With RPBE on r²SCAN geometries, we obtain for silicon diffusing by the vacancy mechanism in TiTaN₂ (titanium tantalum nitride) [#141] (alloy with ordered site occupancy, diffusing atom at a N lattice site, forming a pair with a missing N atom) (remark: not checked against measurements) a vacancy–solute binding energy, positive for attraction of 0.47 eV. With HISS, we obtain for Ti on Ga's site with added H near the interface of amorphous Al2O3 on β-Ga2O3(-201) (2.3 Å deep, β-Ga₂O₃ side of interface 1) (remark: one site in one model; its depth differs with its charge; not checked against measurements) a (+2/+1) defect level above E_V of β-Ga₂O₃ of 3.57 eV and a (+1/-1) defect level above E_V of β-Ga₂O₃ of 5.18 eV. Calculations on the reaction N(surface) + 3 HF(g) → 3 F(surface) + NH3(g) on AlN(10-10), with one F on each top Al and one H on each top N, after replacing 4.3 N per nm² by 3 F each (0.93 nm² cell) with rev-vdW-DF2//r²SCAN+rVV10 (remark: not checked against measurements; a rebuilt layer, which a real surface needn't reach) yield a mean ΔE_rxn from zero up to this coverage of -2.95 eV. Calculations on an O atom (bonded to 1 In and 2 Ga; 2.81 Å from the defect) at interstitial H (charge -1; as a hydroxyl; nearest metals In at 2.5 Å, In at 2.5 Å, Ga at 2.5 Å, Ga at 2.6 Å and In at 2.6 Å) in amorphous In-Ga oxide (In:Ga = 1:2) with r2SCAN (remark: not checked against measurements; a learned potential made the glass; metals trap two of the electrons, and in HSE06 such forms are almost never as stable as charge +1; without the cell's charged background, about 0.2 eV higher per unit of positive charge; with the core hole its sign may differ) yield an initial-state O 1s core-level shift (CLS) from the mean O binding energy in the defect-free film of -0.04 eV and an O 1s binding energy shift in the initial-state approximation, relative to the same atom without the defect of -0.10 eV. With harmonic transition-state theory on optB88-vdW//rev-vdW-DF2, we obtain for the reaction ZrCl4* + SiI3* → ZrCl3* + SiClI3* on Si-terminated ZrSi2(021) (axes c < a < b) (remark: the same calculation in rev-vdW-DF2 missed its lab check on barriers; close to its periodic image, so may depend on the cell's size; only an estimate, as no saddle converged; further bonds break past the saddle) a log10 of the forward rate coefficient in s⁻¹ per surface site at 200 °C, for unit coverages of the reactants of 2.4, a log10 of the forward rate coefficient in s⁻¹ per surface site at 300 °C, for unit coverages of the reactants of 4.2, a log10 of the forward rate coefficient in s⁻¹ per surface site at 400 °C, for unit coverages of the reactants of 5.6 and a common logarithm of the rate constant of the back reaction in s⁻¹ per site, at 300 °C and unit coverages of 11.1. Calculations on an ordered monolayer of the thiol C6HF5S (R-SH → RS* + ½ H2, R = pentafluorophenyl) on clean ruthenium (0001) surface with rev-vdW-DF2 (remark: not checked against measurements; a small difference, which magnifies errors; at one density or more, a ring has leant over, and binds through its carbons) yield a differential reaction energy per molecule from 2.65 to 3.17 molecules/nm² (negative = favorable) of -1.8 eV and a differential reaction energy per molecule from 3.17 to 3.97 molecules/nm² (negative = favorable) of -1.3 eV. Calculations on C on As's site next to Ga on As's site in zinc-blende GaAs [F-43m] (charge -1, Cs symmetry, local vibrational mode: the highest of 3) with r2SCAN (remark: the structure may be metastable in r2SCAN; a nearby empty level may soften the modes too much; may depend on the cell's size and k-points) yield a change in harmonic wavenumber when the defect's carbon-12 atom is replaced by carbon-13 of -21.5 cm-1. With r2SCAN, we obtain for Hf₀.₇₅Zr₀.₂₅O₂:Ca (3.12 cat%) in the monoclinic P21/c phase with compensating V_O on 1.56% of sites (zero stress, one Hf₂₃Zr₈CaO₆₃ special quasirandom structure (SQS)) (remark: not checked against measurements) a ⟨ε_∞⟩ of 4.56.